MS-PBEl predicts that HfSiC₂ (space group P6₃mc, #186) has an atomic volume of 13.2 Å³/atom.